Computed values

## second transition state in the aqueous oxidation of the Si-H bond of SiH(GeH3)2-H (a cluster model of SiGe) by ClO⁻, 3 further explicit waters, etchant at 1 mol/L, multistep oxidation; at this point: H-O forms, Si-H breaks and O-Cl breaks
B3LYP-D4/C-PCM results
Si-H bond distance (bond to the leaving group): 1.569 Å
magnitude of the imaginary vibrational frequency: 475 1/cm

## AlAs, (Si_Al–Si_Al) defect complex, charge 0, Cs symmetry, local vibrational mode: the 6th highest of 6 found about its light atoms, in a phonon gap
r²SCAN results
remark: its lab check passed, but had no case like this; the defect has a further local mode, which wasn't calculated
harmonic frequency: 240 1/cm
harmonic frequency with ³⁰Si replacing ²⁸Si at both Si sites of the defect: 235 1/cm

## Mo(C₆H₆) adsorbed on silicon-terminated Mo₃Si(110) after deposition of 17.7 at./nm² of silicon, lateral cell area: 1.35 nm²
r2SCAN+rVV10//rev-vdW-DF2 results
remark: the same calculation in rev-vdW-DF2 missed its lab check on clean surfaces; the search may have missed a lower arrangement of the layer
formation energy relative to Mo(s), CH₄(g) and H₂(g): 5.85 eV
weakening of adsorption relative to the clean surface (positive if weaker): -0.15 eV

## the first transition state in the aqueous cleavage of the Si-N bond of SiF2-NH in the ring SiF2NH(SiH2NH) (a cluster model of silicon nitride) by OH⁻, 3 further explicit waters, etchant at 1 mol/L, associative path; at this point: Si-O forms and H transfer
B3LYP-D4/C-PCM results
Si-N bond distance (bond to the leaving group): 1.704 Å
magnitude of the imaginary vibrational frequency: 51 1/cm
Si···O distance for the bond being formed: 3.086 Å
angle between the forming bond and the leaving-group bond: 169 degrees

## N(CH₃)₂ adsorbate on RuSi(110) in the CsCl structure, terminated by both Ru and Si, carrying 6.2 preadsorbed C per nm², lateral cell area: 0.97 nm²
optB88-vdW//rev-vdW-DF2 results
remark: the same calculation in rev-vdW-DF2 missed its lab check on clean surfaces; the surface itself rearranges; may include a further rebuilding of the surface
ΔE_form with CH₄, NH₃ and H₂ gases as the energy reference: 0.24 eV
weakening of adsorption relative to the clean surface (positive if weaker): -1.15 eV

## alpha-Al2O3 (space group R-3c), La on Al's site next to interstitial O, charge -1, spin 1/2, about C1 symmetry, nucleus: O with 3 Al at 1.80 to 1.99 Å and 1 O at 1.87 Å, part of the defect, 1.87 Å from the atom with the most spin
HSE06 results
remark: this charge is never the stable one
PAW-sphere p spin population of the atom: 0.387 electrons

## gaseous SiH2(NMe2), name: (dimethylamido)dihydridosilicon
binary-encounter-Bethe (BEB) theory on G0W0 levels//ωB97X-D3(BJ) results
remark: not checked against measurements
⟨σ_ion v⟩ for Maxwellian electrons at kT_e = 2 eV: 6.5e-16 m³/s
⟨σ_ion v⟩ for Maxwellian electrons at kT_e = 3 eV: 3.9e-15 m³/s
⟨σ_ion v⟩ for Maxwellian electrons at kT_e = 5 eV: 2.1e-14 m³/s
⟨σ_ion v⟩ for Maxwellian electrons at kT_e = 10 eV: 9.7e-14 m³/s

## amorphous In-Ga-Zn oxide (In:Ga:Zn = 1:3:6), Ga atom (bonded to 4 O; 3.59 Å from the defect) at interstitial H (charge -1; as H on metal; nearest metals Zn at 1.7 Å, Ga at 1.9 Å, Zn at 2.1 Å, Ga at 2.4 Å and Zn at 2.9 Å)
LAK on r2SCAN geometries results
remark: such values missed their lab check; a learned potential made the glass; usually not the lowest form at this charge
gallium-71 quadrupolar coupling C_Q: -9.1 MHz